Computed values

- ZrO<sub>2</sub>:Ce (Pca2₁, Ce on 6.25% of cation sites), (001) film at 0% biaxial strain, one quasi-random Zr30Ce2O64 cell: r2SCAN+rVV10 volume per cation 34.38 Å3, d<sub>polar</sub>, anion average, referenced to fluorite sites 0.278 Å, average in-plane normal stress, (σ<sub>1</sub> + σ<sub>2</sub>)/2, tension positive 0.0 GPa
- α-quartz SiO<sub>2</sub>, point defect H<sub>i</sub>, net spin 1 μB at charge 0 and 0 μB at charge -1: r2SCAN + one-dimensional multiphonon theory with HSE06 coupling (remark: one charge is never the lowest (negative U); near or past the s-wave limit, so it only shows fast capture; depends on where the coupling is taken; such values missed their lab check badly, and real capture can be far faster) direct multiphonon-emission cross section for conduction-band electron capture at 300 K, q = 0 2.8e-13 cm²
- aqueous conversion of [Ba(H3SiO4)(H2O)7]⁺ (dodecahedral, singlet, ligand bound by 1 OH, protonated at O ×2 and coordinated O) to [Ba(H3SiO4)(H2O)6]⁺ (pentagonal bipyramidal, singlet, ligand bound by 1 O, protonated at O ×3), balanced by liquid water; ligand, in any protonation state: silicate: LC-ωPBE-D3(BJ)/SMD//B3LYP-D4 with no outer waters (remark: not checked against measurements) Gibbs energy change under standard-state conditions at 25 °C 4.0 kJ/mol
- ZrO<sub>2</sub> with the monoclinic P21/c crystal structure, clamped to the polar phase's (101) plane at +1% biaxial strain, in its own lowest orientation: DFT (LDA) (remark: not checked against measurements) mean strain-clamped static permittivity, electronic plus ionic 22.6, static permittivity normal to the film (at fixed strain, with its long axis in the film's plane and its twofold axis at about 45° to the film's normal) 22.9, average ion-clamped dielectric constant ε<sub>∞</sub> 5.49, smallest principal component of the clamped static dielectric tensor 19.4, second-largest principal static permittivity at constant strain 22.8, largest principal static dielectric constant at fixed strain 25.5
- bare monoclinic HfO2(001), C atom (bonded to H and 2 C) of intact adsorbed acetylacetone (enol), coverage 0.95 per nm²: HSE06 ΔSCF on r2SCAN+rVV10 geometries (remark: not checked against measurements; the surface is metastable, as it has a lower form; at best metastable, as a reacted form is lower; a bond of the surface opens) C 1s CLS vs. gaseous acetylacetone (C site bonded to H and 2 C) -0.71 eV
- amorphous phase of CaMgSi<sub>2</sub>O<sub>6</sub>, reaction Si-O + H2O → Si-OH + H-O of one molecule with one Si-O bond, at one 1.62 Å bond picked as typical, with the attacked Si bonded to 4 O, and the leaving O to 1 Si and 2 Ca at angles of 94° and 108° to the bond: rev-vdW-DF2 on r2SCAN+rVV10 geometries (remark: barely checked against measurements; a learned potential made the glass; other bonds change too; probably about 0.2 eV too low, to judge by coupled cluster on molecules; the search is unsure in glasses with a metal; the highest of 2 saddles; includes the molecule's move from another atom, where it may react more easily; a higher saddle may lie on the way) energy barrier relative to the most stable pre-reaction complex at the bond 0.94 eV
- interstitial Cl in amorphous In2O3, mean over sites, Fermi level at the conduction band minimum, against ½Cl2: hybrid DFT (HSE06) (remark: a learned potential made the glass; not checked against measurements) defect formation energy, q = -1 -0.18 eV
- 4H-SiC in P6<sub>3</sub>mc, point defect Cu<sub>C</sub>, 4H polytype, quasi-cubic (k) C site, charge +3, Cu relaxed off the site, no free-carrier scattering, 1e20 defects/cm³, averaged over directions: HSE06 (partly with r2SCAN force constants) + T-matrix and Boltzmann transport (remark: the same calculation in r2SCAN missed its lab check on dopants that give free carriers; may not be converged in the phonon mesh; from a small supercell, whose images affect the defect strongly) lattice thermal conductivity at 300 K with defect scattering from the mass difference only 231 W/(m K)
- Si(111), with one H on each top Si atom, etch step (*Si)3Si• + NF3(g) → (*Si)3SiF + NF2(g) (the dangling bond taking F from NF3), 1.15 nm² cell: transition-state theory on r2SCAN+rVV10 (remark: this method missed its lab check on barriers; semilocal DFT tends to lower or remove radicals' barriers) decadic logarithm of the barrier-crossing frequency per vacant site in s⁻¹ from the gas at 1 Torr and 25 °C 2.7, decadic logarithm of the barrier-crossing frequency per vacant site in s⁻¹ from the gas at 1 Torr and 250 °C 2.9, decadic logarithm of the barrier-crossing frequency per vacant site in s⁻¹ from the gas at 1 Torr and 600 °C 3.2, log10 of the forward rate constant (s⁻¹) at 25 °C, starting from the adsorbed reactant 10.7, log10 of the forward rate constant (s⁻¹) at 250 °C, starting from the adsorbed reactant 11.6
- perovskite-type SrTiO<sub>3</sub> in which barium replaces 3 of the strontium atoms in 4 formula units, lowest arrangement found, (001) film at -1% biaxial strain, space group P4mm, pseudocubic axes a ≤ b: DFT (LDA) (remark: the same calculation in PBEsol on the r2SCAN+rVV10 structure missed its lab check; functionals give different space groups; for one orientation of the dopants) optical dielectric constant along the a axis 6.50, optical dielectric constant along the b axis 6.50, c-axis electronic dielectric constant 5.95
- rutile TiO<sub>2</sub> with 1 Ti replaced by Mg and 1 oxygen vacancy in a supercell of 8 formula units, lowest arrangement found, (110) film at +2% biaxial strain, space group P1: DFT (LDA) (remark: not checked against measurements; for one orientation of the dopants) deformation energy vs. the unstressed lattice 34.0 meV per formula unit, mean in-plane stress σ<sub>∥</sub> (tension positive) 7.8 GPa
- the reaction cyclo[C(C(CH2)2)CH(O)CHC(CH2)CHCH]* + O* → cyclo[C(C(CH2)2)CH(O)CHC(CH)CHCH]* + OH* on Ru(0001): rev-vdW-DF2 transition-state C–H bond length for the bond being broken 1.54 Å, H···O distance in the TS geometry (bond making) 1.16 Å, ν<sub>imag</sub> of the transition state (magnitude, slab frozen) 1236 1/cm, net Bader charge of the adsorbate at the transition state -1.87 e, ZPVE correction to the forward barrier height -0.19 eV
- low-k OSG Si-C scission by F⁻(aq) with NH<sub>4</sub>⁺(aq) (cluster model Si(OSiH<sub>3</sub>)<sub>3</sub>-CH<sub>3</sub>), 3 further explicit waters, etchant at 1 mol/L, its parts already together, an alternative to the lowest path found, associative path: ωB97M-V/C-PCM//B3LYP-D4 (remark: this method missed its lab check) Gibbs free energy barrier at 25 °C (largest rise from the reactants or any preceding minimum) 184.7 kJ/mol
- ZrCuGa in P6<sub>3</sub>/mmc, r2SCAN structure: LAK (remark: the lattice has imaginary phonons at 295 K in one or more functionals) product of bulk resistivity and electron mean free path for current along a, with constant mean free path 11.9 ×10⁻¹⁶ Ω m², resistivity–mean free path product for transport along c, constant-λ approximation 8.96 ×10⁻¹⁶ Ω m², ρλ product (constant mean free path, from the direction-averaged conductivity) 10.7 ×10⁻¹⁶ Ω m²
- amorphous InGaZnO4, Ga atom (bonded to 4 O at 1.81 to 1.91 Å), defect-free, quenched sample 4: LAK on r2SCAN geometries (remark: such values missed their lab check; a learned potential made the glass) gallium-71 quadrupolar coupling C_Q -12.5 MHz
- NaCl-type GaN with 12.5% Mg and 12.5% Ti substitution on the cation sublattice, stress-free, one quasi-random Ga36Mg6Ti6N48 cell: r2SCAN+rVV10 average Bader charge per Ga atom 1.75 e, average Bader charge per Ti atom 2.10 e, average Bader charge per Mg atom 1.72 e, average Bader charge per N atom -1.79 e
- second intermediate in the aqueous cleavage of the Si-Ge bond of SiH(GeH3)(OH)-GeH3 (a cluster model of SiGe) by F⁻, 3 further explicit waters, etchant at 1 mol/L, associative path; at this point: with the bond broken and a new group on the center: ωB97M-V/SMD//B3LYP-D4 IAO charge on the central Si atom 1.31 e, IAO charge on the leaving Ge -0.42 e, Wiberg bond order (WBO) of the new silicon–fluorine bond 0.59
- bare CoO(100), reaction Co(hfac)* + Hhfac(g) → Co(hfac)2* + H* (on O) at a top Co atom (originally bonded to 5 O), 1.42 nm² cell: RPBE//r2SCAN+rVV10 (remark: not checked against measurements; crowded by its periodic images) reaction energy of ligand uptake 0.05 eV
- reaction Mo(N(CH3)2)4(NH2)* → Mo(N(CH3)2)3(NH2)* + N(CH3)2* on Mo/N-terminated β-Mo2N(001): RPBE//rev-vdW-DF2 (remark: this method puts whole depositions too far uphill) reaction energy with each species adsorbed separately -1.24 eV
- Cl-adsorbed Cu(100) (θ = 7.9 Cl/nm², initially adsorbate-free surface), removal of one surface atom as Cu(g), 1.01 nm² cell: r2SCAN+rVV10 (remark: not checked against measurements; an upper bound) removal energy of the most easily removed site found, with surface species providing any ligands 4.44 eV
- gas-phase reaction Al(CH3CH(CH2)CH3)2I → Al(CH3CH(CH2)CH3)2 + I: RPBE//PBE0-D3(BJ) (remark: not checked against measurements) 298 K enthalpy of reaction 327.4 kJ/mol
- gas-phase dissociative electron attachment e⁻ + Mo(allyl)(CO) → Mo(CO)⁻ + allyl: CCSD(T)//ωB97X-D3(BJ) (remark: not checked against measurements; some of this molecule's thresholds have a large triples correction; a ground state's spin is unsure) thermochemical threshold at 0 K 2.10 eV
- ligand redistribution Nb(CH<sub>3</sub>)<sub>3</sub>Cl<sub>2</sub>(g) + Si<sub>2</sub>H<sub>6</sub>(g) → NbH(CH<sub>3</sub>)<sub>2</sub>Cl<sub>2</sub>(g) + CH<sub>3</sub>SiH<sub>2</sub>SiH<sub>3</sub>(g): transition-state theory with Eckart tunneling on PBE0-D3(BJ)//ωB97X-D3(BJ) (remark: not checked against measurements) log₁₀ of the rate coefficient in cm³ molecule⁻¹ s⁻¹ at 100 °C in the high-pressure limit -29.9, log₁₀ of the rate coefficient in cm³ molecule⁻¹ s⁻¹ at 200 °C in the high-pressure limit -26.9, log₁₀ of the rate coefficient in cm³ molecule⁻¹ s⁻¹ at 300 °C in the high-pressure limit -24.9, log₁₀ of the rate coefficient in cm³ molecule⁻¹ s⁻¹ at 400 °C in the high-pressure limit -23.4
- the product complex of the gas-phase ligand exchange Ir(acac)(cod) + Si2H6 → IrH(cod) + CH3C(O)CHC(CH3)OSiH2SiH3, singlet; acac: acetylacetonate, cod: 1,5-cyclooctadiene: ωB97X-D3(BJ) r_Si–O (bond formed during the reaction) 1.73 Å, Si–O Mayer BO (bond made in the reaction) 0.83